DFT results

* Ba4Sn3Ge9 [Cm], +1.6% uniaxial strain along [001], other dimensions held: HSE03 calculated band gap Eg 0.00 eV
* Ba5 S6 Sn1 [C2/m, no. 12], biaxially strained by +3% in the (100) plane, cell otherwise fixed: DFT-r2SCAN (remark: doubtful: two programs disagree under PBEsol) strain energy Es 16.71 meV per atom
* InAlO3 [R3c], -1.5% biaxial strain in the (0001) plane, other dimensions held: DFT-PBEsol low-frequency dielectric constant 12.8
* Ge2 Se1 Te1 [Pmn2_1, no. 31]: r2SCAN+rVV10 hole conductivity effective mass (directional harmonic mean) 0.215 mₑ
* Nb5Ir7 [Pmm2], +1.2% biaxial strain in the (001) plane: DFT-PBEsol volume per atom 15.5 Å³ per atom
* Al1 In2 Mg1 Sn2 [Ibam, no. 72]: DFT-r2SCAN E_form 0.02 eV atom⁻¹
* Ba6 S1 Se3 Te2 [C2/m, no. 12]: CAM-B3LYP calculated band gap Eg 5.46 eV
* F6 Li2 Nb1 [P-31m, no. 162]: DFT-PBEsol elastic stiffness constant C33 109.7 GPa, elastic stiffness constant C44 44.17 GPa, Poisson's ratio νH in the Hill approximation 0.264, longitudinal wave speed cL in a polycrystal 5.273 km/s, transverse sound velocity vt of the polycrystalline aggregate 2.985 km/s, Debye temperature (elastic) 447.1 K
* Co1 Ni1 Pd1 V1 [Pmmm, no. 47]: DFT (LDA) lowest zone-center optical phonon frequency (negative if imaginary) 60.40 cm⁻¹
* 2H-ScCuO2, uniaxial [0001] strain of +0.75%: GLLB-SC CBM effective mass 0.74 mₑ
* Mo1 Nb4 Ti1 [F-43m, no. 216]: DFT-PBEsol lowest zone-center optical phonon frequency (negative if imaginary) 105.6 cm⁻¹
* Ag2 Co6 Fe1 Ni1 [Amm2, no. 38]: EAM (force field) lowest zone-center optical phonon frequency (negative if imaginary) 40.83 cm⁻¹